Calculated properties

| compound | symmetry | system | functional | remark | result |
|---|---|---|---|---|---|
| gas-phase dissociative ionization e⁻ + EtSH → CH3CH2S⁺ (rearranged) + H + 2 e⁻ | - | parent molecule: ethanethiol | B2GP-PLYP-D3(BJ)//ωB97X-D3(BJ) | not checked against measurements | thermochemical threshold Eth(0 K) 10.75 eV |
| HfZrO4 | Pc | migration of the C interstitial, an ordered alloy, path: the lowest for long-range travel along one line, charge -2 | DFT (r2SCAN) | a rival form or path lies close; not checked against measurements | energy barrier to migration with the cell volume changed hydrostatically by -1.5% 1.223 eV; energy barrier to migration with the cell volume changed hydrostatically by +1.5% 1.329 eV; diffusion barrier at -2% equibiaxial strain in the (001) plane 1.319 eV; diffusion barrier at +2% equibiaxial strain in the (001) plane 1.218 eV; migration energy at -1% strain under uniaxial stress along [100] 1.293 eV; migration energy at +1% strain under uniaxial stress along [100] 1.263 eV |
| clean Si(100)-p(2×2) with buckled dimers | - | Ti atom (in Br3Ti; bonded to 3 Br, and to 4 Si of the surface) of reacted TiBr4 (split into Br3Ti (on Si) and Br (on Si)), θ = 0.85 nm⁻² | PBEsol ΔSCF on r2SCAN+rVV10 geometries | its lab check passed, but had no case like this; its calibration, in a metal, may not carry over; other products may be lower; less sure, as electrons probably drifted into a level that the hole pulls down; less sure for a transition metal in a compound | titanium 2p3/2 ionisation energy referred to the adsorbate-free surface's vacuum level after calibration against a single measured line 460.39 eV |
| adlayer of CH3 on Al-terminated γ-TiAl(110) | - | surface cell area 1.37 nm² | rev-vdW-DF2 | the surface itself rearranges | surface work function at 2.9 adsorbates/nm² 4.02 eV; q_Bader per adsorbate (average, 2.9 nm⁻²) -0.84 e; surface work function at 5.8 adsorbates/nm² 4.47 eV; q_Bader per adsorbate (average, 5.8 nm⁻²) -0.77 e; surface work function at 7.3 adsorbates/nm² 4.63 eV; q_Bader per adsorbate (average, 7.3 nm⁻²) -0.75 e |